Relaxed structures from a DFT study of Zn on Hf's site near the interface of amorphous HfO2 on amorphous In3GaZn2O8

They can include metastable forms and reference structures, such as a clean host or a free molecule. Learned potentials proposed many of the starting structures, and made any amorphous part.

A periodic cell (Ga20Hf79In60O320Zn41, charge -1, net moment 1 μB), relaxed in HSE06:
520
Lattice="11 11 0 -11 11 0 0 0 26.6804" pbc="T T T"
O 5.255 14.372 0.061
In 1.681 20.289 0.218
O 4.356 5.727 0.309
In 1.754 9.229 0.287
O 4.375 16.881 0.343
O 5.083 10.969 0.501
O -5.965 11.086 0.56
Ga 0.827 4.071 0.748
O -7.546 8.348 0.712
O 3.524 8.269 0.685
Ga 0.841 15.11 0.749
In -1.346 1.794 0.932
O -0.498 5.385 0.913
In -1.353 12.861 0.938
O -0.475 16.432 0.939
O 0.481 7.74 1.096
Zn 5.042 12.782 1.132
Zn -5.928 12.947 1.124
O 0.384 18.835 1.117
O -3.928 5.387 1.412
Zn 6.914 7.382 1.421
Zn -4.072 7.459 1.437
O -3.961 16.304 1.431
O -3.546 9.69 1.464
O 7.405 9.701 1.462
O -2.099 7.392 1.575
O -2.145 18.376 1.559
In -1.385 9.429 1.799
In -1.399 20.414 1.765
O 0.593 2.588 1.908
O 0.692 10.194 1.892
In 1.872 11.936 1.943
In -9.083 11.966 1.927
O 0.613 13.61 1.906
O 0.694 21.253 1.884
O 1.949 5.054 1.964
In 4.868 9.5 1.969
In -6.178 9.56 1.959
O 1.947 16.098 1.963
In 3.673 6.507 2.075
Zn 5.789 15.112 2.052
In 3.647 17.58 2.117
Zn -3.784 11.436 2.277
In -2.093 16.288 2.35
In -2.102 5.279 2.364
Ga 0.753 6.445 2.41
Zn 7.213 11.408 2.368
O -7.431 13.18 2.449
Ga 0.716 17.487 2.385
O -1.754 11.445 2.483
O 9.229 11.417 2.467
O 3.538 13.122 2.45
O -4.535 13.312 2.515
O 6.448 13.266 2.472
Zn -5.026 15.16 2.508
O -1.831 3.22 2.784
O 5.384 7.608 2.751
O -5.625 7.674 2.753
O -1.812 14.228 2.766
O -7.902 10.444 2.942
O 3.102 10.384 2.904
Zn 3.016 3.833 3.288
O 2.146 7.355 3.257
Zn 3.053 14.837 3.251
O 4.642 16.034 3.335
O 2.092 18.394 3.259
O 4.602 5.046 3.459
O -5.235 10.735 3.541
O 5.736 10.686 3.572
O -0.494 5.983 3.659
In 1.525 9.235 3.7
O -0.514 17.009 3.659
In 1.494 20.286 3.674
O -0.739 9.108 3.892
Zn 4.173 11.821 3.863
Zn -6.796 11.866 3.864
Zn 7.691 13.509 3.941
O -0.776 20.126 3.871
In -0.017 3.358 4.012
Zn -3.203 13.438 3.972
In 0.019 14.351 3.995
O -3.122 16.627 4.232
O 0.634 1.297 4.323
O -3.078 5.646 4.263
O 0.662 12.273 4.305
In -1.069 11.125 4.526
In 9.906 11.143 4.517
In -5.224 6.539 4.608
In 5.739 6.586 4.673
In -1.775 7.4 4.667
O 1.865 14.995 4.736
In -1.788 18.41 4.658
O 1.831 4.006 4.764
O -3.738 8.102 4.838
O 7.25 8.099 4.877
O -3.002 11.675 4.942
O 7.965 11.692 4.916
In -4.399 9.929 5.308
In 6.607 9.937 5.341
O -7.559 12.323 5.52
O 3.447 12.29 5.527
O -1.203 14.664 5.624
O 3.812 17.893 5.634
O -1.2 3.692 5.662
O 3.808 6.902 5.69
O -9.189 9.305 5.724
O 1.823 9.286 5.749
O -3.944 14.092 5.677
O 7.058 14.109 5.689
Ga -2.92 15.652 5.841
Ga -2.91 4.663 5.868
In 2.581 5.255 6.237
In 2.587 16.259 6.214
O -4.697 5.524 6.342
O -6.296 9.705 6.3
O 4.719 9.695 6.349
In -9.504 12.1 6.263
In 1.508 12.09 6.265
O -4.698 16.508 6.35
Ga -7.681 8.456 6.476
Ga 3.325 8.461 6.531
O -0.372 11.007 6.532
O 10.607 11.02 6.527
O -1.127 18.913 6.544
O -1.123 7.901 6.558
Ga -6.771 11.394 6.917
Ga 4.239 11.393 6.942
In -3.404 12.412 6.945
In 7.607 12.431 6.932
Zn -5.505 14.587 6.876
Zn 5.497 14.597 6.875
Zn 0.292 9.146 6.984
Zn 0.289 20.161 6.967
O -3.598 10.349 7.195
O 7.427 10.368 7.207
O -5.458 12.563 7.401
O 5.551 12.567 7.406
O -2.198 16.293 7.438
O 3.823 4.253 7.5
O -2.212 5.292 7.481
O 1.004 5.491 7.505
O 3.821 15.256 7.487
O 0.999 16.486 7.471
In -0.443 3.953 7.683
In -0.446 14.947 7.657
O 0.825 2.226 7.93
Ga -1.879 7.029 7.948
O -8.291 11.264 7.916
O 2.709 11.259 7.925
O 0.827 13.224 7.919
Ga -1.877 18.027 7.927
O -1.948 2.296 8.071
O -1.946 13.286 8.06
Zn -4.661 6.05 8.167
Zn -4.657 17.037 8.172
O 2.78 19.092 8.205
O 2.789 8.088 8.255
In -0.725 11.554 8.572
In 10.267 11.561 8.572
O -3.49 7.548 8.739
O 7.512 7.542 8.726
O -4.683 15.064 8.807
O 6.316 15.073 8.807
O 0.451 9.74 8.869
O 0.447 20.752 8.854
Zn 1.451 6.699 9
Zn 1.454 17.7 8.962
In -3.991 9.653 9.09
In 7.011 9.652 9.088
O -0.621 6.999 9.296
O -0.621 17.999 9.277
Zn -5.596 12.302 9.422
Zn 5.411 12.315 9.431
Zn -8.893 12.899 9.37
Zn 2.106 12.904 9.366
In 4.288 4.439 9.549
In -8.407 9.752 9.518
In 2.59 9.758 9.537
In 4.287 15.444 9.538
O -5.997 10.372 9.573
O 5.007 10.381 9.574
O -1.986 10.022 9.738
O 9.009 10.029 9.736
O -3.727 12.225 9.729
O 7.276 12.247 9.745
In -2.999 14.331 9.743
In -3 3.344 9.755
O -0.987 4.211 9.803
O -5.752 6.402 9.83
O 5.252 6.394 9.833
O -0.993 15.21 9.776
O -7.037 13.431 9.896
O 3.962 13.437 9.891
O 2.637 16.624 10.228
Ga -0.527 19.782 10.243
O 2.645 5.626 10.261
Ga -0.528 8.778 10.264
O -0.606 1.185 10.524
O -0.602 12.177 10.519
O 1.287 8.003 10.717
O -8.708 11.414 10.747
O 2.291 11.419 10.747
O 1.3 19.015 10.675
Ga -1.229 5.882 10.783
Ga -1.229 16.88 10.761
In -4.026 7.041 10.992
In 6.987 7.036 10.98
In 3.767 7.143 11.149
In 3.748 18.14 11.141
O 1.625 2.929 11.196
O -3.02 5.251 11.167
O -4.357 9.068 11.172
O 6.631 9.054 11.159
O 1.62 13.929 11.176
O -3.017 16.244 11.162
O -1.869 7.639 11.332
In -2.502 11.56 11.265
In 8.499 11.566 11.268
O -1.869 18.637 11.318
O -7.446 9.113 11.496
O 3.55 9.112 11.507
Ga 5.142 10.105 11.547
In -0.415 3.007 11.602
Ga -5.861 10.099 11.552
In -0.417 14.008 11.581
O -2.51 2.693 11.78
Zn -10.274 11.362 11.844
O -2.513 13.686 11.757
Zn 0.733 11.362 11.854
In -7.462 12.88 11.934
In 3.535 12.893 11.934
O 4.032 4.035 12.113
In 2.02 4.743 12.116
O -0.231 9.665 12.083
O 4.025 15.043 12.111
In 2.008 15.747 12.089
O -0.149 16.21 12.138
O -0.231 20.664 12.054
O -0.136 5.216 12.161
O -5.598 11.856 12.234
O 5.399 11.87 12.22
O -5.617 6.742 12.549
O 5.407 6.715 12.556
In 1.299 19.302 12.745
In 1.286 8.298 12.783
Zn -3.001 4.191 12.914
Zn -2.97 15.187 12.906
In -1.913 8.778 13.087
O -2.93 10.712 13.074
O 8.064 10.701 13.062
O -0.23 12.485 13.148
O 2.568 17.557 13.117
In -1.898 19.777 13.077
O -0.202 1.483 13.167
O 2.594 6.574 13.16
Ga 4.982 5.053 13.27
Ga 4.932 16.091 13.281
O 5.173 9.829 13.617
O -8.397 11.993 13.59
O 2.573 11.975 13.562
O -5.832 9.828 13.664
O -0.333 7.468 13.848
O -4.619 15.037 13.811
O 6.367 15.139 13.841
O -0.321 18.475 13.826
O 1.183 14.89 13.92
O 1.2 3.896 13.951
Zn -5.175 8.023 14.017
Zn 5.855 8.036 13.996
O -3.304 7.753 14.126
O 7.718 7.779 14.15
Hf -4.679 11.381 14.249
Hf 6.326 11.398 14.227
Zn 3.36 10.338 14.333
Hf -0.054 16.561 14.339
O -1.812 4.562 14.403
Hf -0.053 5.554 14.352
Zn -7.664 10.352 14.391
O -1.802 15.553 14.398
O 2.201 8.744 14.647
O 2.234 19.754 14.56
Hf 1.155 1.988 14.705
Zn -1.294 11.715 14.682
Zn 9.734 11.699 14.71
Hf 1.123 13.004 14.682
O 4.31 5.267 14.998
O 4.28 16.322 15.003
O -5.807 12.905 15.125
O 5.213 12.954 15.074
Hf 3.132 6.961 15.297
Hf 3.068 18.016 15.329
O -10.568 10.923 15.411
O 0.434 10.936 15.38
O 8.022 11.445 15.447
O -2.978 11.408 15.467
Zn -2.734 6.749 15.608
O -0.587 2.416 15.677
O -6.149 7.962 15.721
O 4.856 7.961 15.67
O -0.621 13.407 15.669
Zn -2.704 17.813 15.655
O 1.469 5.911 15.792
Hf -5.181 14.867 15.789
Hf 5.782 14.939 15.811
O 1.451 16.877 15.769
O 5.732 10.704 16.098
O -1.013 5.948 16.225
O -5.254 10.706 16.16
O 2.413 13.335 16.204
O -8.569 13.377 16.245
O -1.014 16.966 16.219
O 3.079 10.693 16.281
Hf -1.763 3.854 16.425
O -4.088 5.499 16.413
O -7.979 10.702 16.351
O -3.519 13.802 16.429
O 7.47 13.857 16.377
Hf -1.752 14.891 16.436
O -4.023 16.424 16.354
Hf 1.332 9.746 16.651
Hf 4.293 12.243 16.777
Hf 1.238 20.725 16.782
Hf -6.705 12.167 16.857
O -3.343 7.975 17.096
O 7.628 7.961 17.157
Hf -5.187 8.927 17.22
Hf 5.792 8.958 17.232
O 2.304 18.841 17.155
O 2.455 7.787 17.263
O 4.497 14.462 17.303
O -0.219 8.275 17.386
Hf -3.166 11.949 17.389
Hf 7.764 11.947 17.364
O -6.371 14.391 17.364
O -0.316 19.298 17.476
O 0.156 4.139 17.587
Hf 0.592 6.384 17.607
O 0.156 15.135 17.563
Hf 0.601 17.442 17.602
O -1.456 10.707 17.709
O 9.463 10.685 17.799
Hf 2.031 3.323 17.925
Hf 2.081 14.344 17.883
O 5.913 12.395 18.12
O -1.768 2.143 18.247
O -2.329 4.714 18.198
O -2.342 15.664 18.228
O -5.068 12.261 18.315
O -1.738 13.084 18.317
Hf -3.965 16.98 18.34
Hf -3.91 6.029 18.38
O 5.248 7.305 18.351
Hf -1.936 8.847 18.395
O -5.665 7.402 18.482
O -3.751 10.073 18.536
O 7.11 10.103 18.468
O 1.383 10.616 18.487
O 4.438 9.763 18.589
O -6.479 9.898 18.574
O -9.809 10.677 18.554
Hf -2.104 19.857 18.578
O 2.19 5.224 18.7
O -7.674 12.85 18.685
O 3.381 12.856 18.66
O 2.207 16.214 18.685
Hf 3.475 8.028 19.134
O 0.916 13.161 19.054
O 0.863 2.18 19.151
Hf -0.394 11.571 19.247
Hf -0.614 0.667 19.299
O 6.001 15.743 19.256
Hf -0.933 3.757 19.434
Hf 5.276 13.915 19.446
Hf -5.779 13.966 19.447
Hf -0.871 14.692 19.429
O -5.016 15.766 19.379
O -0.293 5.911 19.513
O -2.638 7.227 19.523
O -0.239 16.896 19.505
O -2.83 18.111 19.535
Hf -7.251 8.178 19.57
O 1.477 7.758 19.776
O 1.694 18.747 19.88
O -0.918 9.504 20.049
Zn 5.842 10.662 19.956
Hf -5.086 10.758 20.046
Hf 2.724 11.576 20.091
Hf -8.568 11.674 20.118
O -0.854 19.522 20.197
O 8.839 10.194 20.42
O 6.939 13.456 20.448
O -4.172 13.401 20.499
Hf 1.55 5.802 20.642
O 3.679 6.625 20.608
Hf 1.637 16.779 20.63
O -1.207 2.076 20.737
O -2.276 4.604 20.713
O -6.502 12.062 20.729
O 4.644 12.075 20.707
O -1.036 12.902 20.749
O 3.766 17.504 20.695
O 3.088 9.588 20.759
O -2.166 15.522 20.763
O -8.252 9.792 20.876
O -5.9 9.056 20.966
O -10.485 11.131 20.995
O 0.857 11.14 20.991
O 0.616 14.974 20.992
O 0.501 4.049 21.054
O -6.754 14.691 21.117
Hf -1.607 17.449 21.087
Hf -1.654 6.416 21.159
Hf 0.825 9.084 21.249
O 4.432 14.702 21.203
Hf 0.754 20.028 21.332
O -3.667 10.655 21.403
O 6.088 9.685 21.698
O -8.75 12.895 21.74
O 2.437 12.928 21.658
Hf -3.454 3.504 21.938
O 0.17 7.023 21.91
Hf -3.476 14.51 21.943
Hf 0.485 13.169 22.042
O 0.236 17.866 21.973
Hf 0.272 2.189 22.123
O -2.923 7.67 22.102
O -2.943 18.611 22.085
Hf 4.434 5.511 22.162
Hf 4.474 16.486 22.3
O -4.501 5.24 22.402
Hf 8.012 9.54 22.434
O -4.557 16.195 22.365
O 2.318 5.681 22.514
Hf 4.164 9.203 22.601
Hf -6.85 13.179 22.644
O 2.36 16.582 22.553
Hf -7.061 9.195 22.682
Hf -2.711 9.578 22.665
Hf 4.239 13.164 22.658
O 2.109 8.592 22.828
O -0.689 9.44 22.811
O -0.804 20.317 22.8
O 2.034 19.523 22.912
O -2.057 5.45 23.082
O -2.093 16.422 23.077
O -2.008 2.683 23.234
O 4.931 7.353 23.197
O -6.758 11.094 23.156
O 4.124 11.105 23.153
O 6.288 13.336 23.192
O -4.809 13.376 23.237
O -6.125 7.43 23.317
O -2.147 13.67 23.291
O 4.063 4.081 23.597
O 0.552 0.694 23.702
O 0.696 11.705 23.726
O 4.171 15.033 23.712
O 0.474 3.292 23.831
Hf -3.684 6.633 23.796
Hf 1.419 6.926 23.808
O 0.437 14.262 23.79
Hf -3.7 17.611 23.773
Hf 1.381 17.795 23.819
O 8.578 10.963 23.99
O 7.334 8.677 24.225
O -3.615 8.685 24.274
O -2.323 10.964 24.25
Hf -1.237 4.264 24.542
Hf -1.292 15.247 24.535
Hf 7.61 12.699 24.616
O -7.786 12.878 24.564
O 3.271 12.889 24.633
Hf -0.582 21.223 24.595
Hf -0.418 10.302 24.697
Hf -3.467 12.749 24.663
O 3.921 9.188 24.777
O -0.006 5.961 24.915
O -7.22 9.272 24.882
O 6.136 11.265 24.93
O -5.195 5.847 25.011
O 5.804 5.802 24.994
O 2.869 6.314 25.015
O -4.827 11.201 24.955
O -0.015 16.888 24.959
O 2.884 17.289 25.043
O 0.66 8.557 25.237
O 0.556 19.503 25.228
Hf 1.159 1.879 25.262
Hf 4.127 11.13 25.259
Hf -6.835 11.192 25.296
Hf 1.204 12.97 25.251
O -2.953 3.531 25.417
O -2.539 6.25 25.492
O -2.934 14.518 25.525
O -2.552 17.252 25.473
Hf 3.844 4.308 25.564
Hf -6.474 7.447 25.603
Hf 4.551 7.362 25.575
Hf 3.894 15.4 25.659
Hf -3.636 9.925 26.064
Hf 7.26 9.902 26.054
O -0.158 0.542 26.154
O -0.409 3.114 26.196
O -1.63 9.184 26.224
O -0.106 11.638 26.193
O -0.377 14.172 26.203
O -1.74 20.186 26.176
O 2.156 3.514 26.278
Zn -4.078 4.825 26.264
O -5.718 14.149 26.329
O 2.185 14.576 26.279
Zn -4.246 15.685 26.31
Hf -0.961 18.138 26.338
Hf -0.919 7.135 26.371
O 6.094 8.27 26.546
O -4.916 8.354 26.54
O -8.618 11.345 26.502
O 2.413 11.266 26.519
O 8.024 11.94 26.526
O -3.02 11.98 26.63
